r2SCAN-D4//ωB97X-D3(BJ) run on the gas-phase dissociation ZrCp2Cl → ZrCpCl + Cp (remark: not checked against measurements) finished: BDE(0 K) = 4.28 eV
HSE06 on r2SCAN geometries run on amorphous InGaZnO4, Ga atom (bonded to 4 O; 2.33 Å from the defect) at interstitial H (charge +1; as a hydroxyl; nearest metals Ga at 2.3 Å, Zn at 2.5 Å, Zn at 2.5 Å, In at 2.6 Å and Zn at 2.7 Å) (remark: such values missed their lab check; a learned potential made the glass) finished: ⁷¹Ga quadrupolar coupling constant C_Q = 13.8 MHz
r2SCAN+rVV10//rev-vdW-DF2 run on Mo(CO)6 adsorbed on Mo(110) precovered with 9.1 NH per nm², 1.75 nm² cell (remark: the same calculation in rev-vdW-DF2 missed its lab check on clean surfaces) finished: adsorption energy E_ads (negative = bound) = -4.53 eV, shift in adsorption energy vs. the clean surface (positive if weaker) = 0.73 eV
optB88-vdW//r2SCAN+rVV10 run on amorphous Al2O3 with 7.2 OH per nm², MoCl5 adsorbed on a full inhibitor layer of trichloro(propyl)silane (bound by Si(nPr)Cl3 + H* → SiC3H7Cl2* + HCl; 2.7 per nm²), less one molecule per cell,, 1.11 nm² cell (remark: not checked against measurements; one patch of a glass that a learned potential made; the slab has a lower form) finished: adsorption energy of the intact molecule, negative when bound = -1.44 eV
r²SCAN run on N at the coincidence interface of Ru(0001) with Ti(0001), one solute atom per 1.01 nm², matched at 16:13 surface cells, rotated by 13.9°, Ti strained by 2.2% and 2.2% (remark: not checked against measurements; an idealized interface, with no sites tried inside the Ti; the conductor would break within itself first) finished: fracture-surface segregation energy of an interstitial solute relative to bulk Ru, solute on the Ru side (negative if bound) = -3.15 eV
ωB97M-V//ωB97X-D3(BJ) run on gaseous HfH(NMe2), name: (dimethylamido)hydridohafnium finished: hafnium 5d content of the orbital containing the added electron in the relaxed negative ion = 95 %, fraction of the relaxed anion's excess-electron orbital outside the occupied free-atom shells = 5 %, r.m.s. radius of the attached electron's orbital in the geometry-optimised anion = 1.6 Å
PBEsol on r2SCAN+rVV10 geometries run on Ruddlesden-Popper-type Sr2TiO4, (001) film at +3% biaxial strain, space group Fmm2, the ideal Ruddlesden-Popper cell's axes a ≤ b (remark: not checked against measurements; functionals give different space groups) finished: average BEC of O along a = -2.76 e, mean oxygen dynamical effective charge along the b axis = -2.76 e, average c-axis Born charge of oxygen = -2.69 e
optB86b-vdW on r2SCAN geometries run on TiB2 in P6/mmm, hexagonal, Ru_Ti (remark: not checked against measurements; may not be converged with the cell's size) finished: solution energy of Ru relative to bulk Ru and bulk Ti = 3.94 eV
r2SCAN+rVV10 run on SiOCH, modeled as methylated amorphous SiO2 with 2.8 Si-CH3 and 1.4 OH per nm², reaction O-[C4H12NSi]* + HfCl4 → O-HfCl3* + [C4H12NSi]Cl at a full inhibitor layer of bis(dimethylamino)dimethylsilane (bound by SiMe2(NMe2)2 + H* → SiC4H12N* + C2H7N; 0.7 per nm²), cell footprint 1.45 nm² (remark: not checked against measurements; one patch of a glass that a learned potential made; the slab may have a lower form) finished: saddle-point energy relative to the isolated reactants = 1.33 eV, barrier height measured from the adsorbed state = 1.81 eV, reaction energy with the products still adsorbed, referenced to the separated reactants = -0.61 eV, ΔE_rxn (separated reactants → separated products) = 0.16 eV
rev-vdW-DF2 run on C5H5 adsorbate layer on CoAl(110) terminated by both Al and Co, 1.6 nm² of surface per periodic cell finished: eΦ at an adsorbate coverage of 2.5 per nm² = 3.88 eV, layer-averaged Bader charge of the adsorbates at a surface density of 2.5 nm⁻² = -0.95 e, eΦ at an adsorbate coverage of 3.1 per nm² = 3.80 eV, layer-averaged Bader charge of the adsorbates at a surface density of 3.1 nm⁻² = -1.04 e, eΦ at an adsorbate coverage of 4.4 per nm² = 4.03 eV, layer-averaged Bader charge of the adsorbates at a surface density of 4.4 nm⁻² = -0.77 e
rev-vdW-DF2//r2SCAN+rVV10 run on hydroxylated hexagonal La2O3(0001), with 10.0 OH per nm², reaction SiMe3(NMe2) → SiMe3* + NMe2* (with further changes of bonds; SiMe3(NMe2) = (dimethylamino)trimethylsilane), 1.20 nm² cell (remark: not checked against measurements; other bonds change too; the slab has a lower form; the surface has many forms, and lower ones may exist) finished: reaction energy with the products still adsorbed, referenced to the separated reactants = -1.44 eV
RPBE//rev-vdW-DF2 run on reaction CH3C(CH2)CHC(CH3)CH2O* → dmpd* + O* on Ru(0001), dmpd: 2,4-dimethylpentadienyl (remark: not checked against measurements) finished: energy of reaction with all species adsorbed separately = -1.07 eV
r²SCAN run on beta-Si3N4 in P63/m, Si on N's site next to a vacancy of N, on the N site with 3 Si neighbours at a mean 1.73 Å and the N site with 3 Si neighbours at a mean 1.74 Å, net spin 0 μB at charge +2 and 1 μB at charge +1, in a metastable form at charge +2 (remark: such values missed their lab check) finished: Franck–Condon energy EFC in final charge state +2, from the ground-state geometry of initial charge state +1 = 0.93 eV, Huang–Rhys S of the final charge state +2 after a vertical transition at the geometry of charge state +1 = 22, ħΩ (charge +2, +2/+1 configuration coordinate) = 36 meV, Franck–Condon energy EFC in final charge state +1, from the ground-state geometry of initial charge state +2 = 1.07 eV, Huang–Rhys S of the final charge state +1 after a vertical transition at the geometry of charge state +2 = 22, ħΩ (charge +1, +2/+1 configuration coordinate) = 42 meV
CCSD(T)//PBE0-D3(BJ) run on gas-phase reaction Hf(NH2)2(NMe2)2 → Hf(NH2)(NMe2)2 + NH2 (remark: not checked against measurements) finished: DH_298 (bond dissociation enthalpy) = 439.2 kJ/mol
HSE06 on r2SCAN+rVV10 geometries run on slab model of the tetragonal ZrO2 (001) surface (P42/nmc, free-standing, 6 cation layers), indexing cell 3.6 Å × 3.6 Å × 5.2 Å, HF uptake of 2 per 26 Å² per side (remark: not checked against measurements; it may have no barrier to the lower form; sensitive to the arrangement of H; only metastable; the k-mesh can miss a band edge) finished: Eea relative to the bulk conduction-band edge (mean of both sides) = 3.13 eV
ωB97X-D3(BJ) run on transition state of the gas-phase reaction MoOF4 + Si(OH)(NH2)3 → MoO(OSi(NH2)3)F3 + HF, singlet path; second reactant: a molecular model of a silanol on nitride; surface modeled: silicon nitride finished: magnitude of ν_imag = 764 1/cm, Hirshfeld charge of the first reactant fragment = -0.10 e
ωB97X-D3(BJ) run on gaseous ZnMe(CH2tBu)⁺, doublet, cation of: methyl(neopentyl)zinc finished: net atomic charge of zinc in the Hirshfeld scheme = 0.59 e, total Hirshfeld charge of the methyl group = 0.00 e, Hirshfeld charge on the neopentyl ligand = 0.41 e, Hirshfeld Nα − Nβ for the Zn atom = 0.11, Hirshfeld spin population on the methyl ligand = 0.19, Hirshfeld spin population on the neopentyl ligand = 0.70
ωB97M-V//ωB97X-D3(BJ) run on the gas-phase ion-pair formation e⁻ + BH3(CO) → BH2(CO)⁺ + H⁻ + e⁻ (remark: not checked against measurements) finished: thermochemical threshold Eth(0 K) = 11.13 eV
ωB97M-V//ωB97X-D3(BJ) run on gaseous ZrOCl, name: chlorooxozirconium (remark: spin-contaminated) finished: anion relaxation energy (E_relaxed − E_neutral geometry) = -0.05 eV
B2GP-PLYP-D3(BJ)//ωB97X-D3(BJ) run on gas-phase dissociative ionization e⁻ + AsH2(NMe2) → AsH(NMe2)⁺ + H + 2 e⁻ (remark: not checked against measurements) finished: thermochemical threshold Eth(0 K) = 9.44 eV
r2SCAN-D4//ωB97X-D3(BJ) run on CH2=CHCN → CHCHCN + H (gas phase), parent molecule: acrylonitrile (remark: not checked against measurements) finished: BDE(0 K) = 4.60 eV
LC-ωPBE-D3(BJ)/SMD//B3LYP-D4 with no outer waters run on the aqueous equilibrium [Cr(H2O)6]³⁺ + C6H5O7³⁻ ⇌ [Cr(C6H5O7)(H2O)3] + 3 H2O, ligand, in any protonation state: citrate (remark: the same calculation in ωB97M-V/SMD missed its lab check; the method's mean absolute error on like measurements is 8.8 log units) finished: log K for binding at 25 °C = 42.7
optB88-vdW//r2SCAN+rVV10 run on clean (110) surface of tungsten, reaction Ti(NMe2)4 → C8H23N4Ti* + H* (by C-H scission; Ti(NMe2)4 = tetrakis(dimethylamido)titanium), cell footprint 1.13 nm² (remark: r2SCAN+rVV10 missed its lab check on barriers) finished: barrier height measured from the adsorbed state = 0.41 eV, saddle-point energy relative to the isolated reactants = -2.83 eV
RPBE//rev-vdW-DF2 run on AlHF(ads) → AlF(ads) + H(ads) on NiAl(110) with mixed Al/Ni termination (remark: this method puts whole depositions too far uphill) finished: energy of reaction with all species adsorbed separately = -0.16 eV
r2SCAN+rVV10 run on amorphous phase of SrTiO3, reaction Ti-O + H2O → Ti-OH + H-O of one molecule with one Ti-O bond, one site chosen for a low-lying TS, bond length 1.8 Å, attacked Ti neighbors: 5 O, leaving O neighbors: 1 Ti + 3 Sr, angles to the bond: 100°, 100°, 106° (remark: not checked against measurements; a learned potential made the glass; other bonds change too; the search is unsure in glasses with a metal) finished: relative energy ΔE of the reactant complex (free gas + empty glass = 0) = -0.94 eV
optB88-vdW//rev-vdW-DF2 run on surface step TaI2* + H* ⟶ TaI* + HI* on Al3Ta(110) terminated by Al (remark: the same calculation in rev-vdW-DF2 missed its lab check; no saddle, and the path may rise further) finished: maximum energy along the proposed reaction path, relative to the separately adsorbed reactants = 2.01 eV
B2GP-PLYP-D3(BJ)//ωB97X-D3(BJ) run on gas-phase ion-pair formation e⁻ + MoCp(OH) → Mo(OH)⁺ + Cp⁻ + e⁻ (remark: not checked against measurements) finished: thermochemical threshold Eth(0 K) = 9.98 eV
LAK on r2SCAN geometries run on amorphous In-Ga mixed oxide with a molar In-to-Ga ratio of 1:2, O atom (bonded to 1 In and 2 Ga at 1.82 to 2.18 Å), pristine, quenched model 1 (remark: such values missed their lab check; a learned potential made the glass) finished: ¹⁷O QCC (C_Q) = 4.14 MHz
r2SCAN + Kubo-Greenwood on PBEsol geometries run on NiSi2 in Fm-3m, cubic, random distribution of interstitial hydrogen, defect-to-lattice-site ratio 5.8:100, frozen ions, orientationally averaged (remark: not checked against measurements; the extrapolation to zero broadening is over 20% unsure; may be somewhat high, as the method gives the perfect crystal a resistivity too) finished: ρ_res = 9.1 micro-ohm cm, residual resistivity per unit defect concentration = 1.6 μΩ cm per % of sites
HSE06 run on Pca2_1 HfO2:(Y,Gd) with 3.12% Y and 3.12% Gd on the cation sublattice and 1.56% charge-compensating V_O on the O sublattice, stress-free, one Hf30YGdO63 SQS, monodomain, 1 = long axis, 3 = polarization direction with fluorite as the nonpolar reference (remark: not checked against measurements) finished: C44 = 92 GPa, C55 = 79 GPa, C66 = 119 GPa
HSE06 on r2SCAN geometries run on amorphous In-Ga mixed oxide with a molar In-to-Ga ratio of 2:1, O atom (bonded to 3 In and 1 Ga; 3.12 Å from the defect) at an O vacancy holding one H (charge +1; as H on metal; the missing O was bonded to 2 In and 1 Ga; nearest metals Ga at 1.9 Å, In at 2.0 Å, In at 2.1 Å, Ga at 3.4 Å and In at 3.6 Å) (remark: such values missed their lab check; a learned potential made the glass) finished: ¹⁷O QCC (C_Q) = -1.25 MHz
DD-PBE0 run on V_O defect in amorphous In-Zn oxide, In/Zn = 1/2, simulation cell of 156 atoms, sample ID 5, Fermi level at the conduction band bottom, energies vs. ½O2 (remark: a learned potential made the glass; not checked against measurements) finished: defect formation energy at the lowest-energy site, q = +2 = 2.61 eV, defect formation energy at the lowest-energy site, q = 0 = 2.33 eV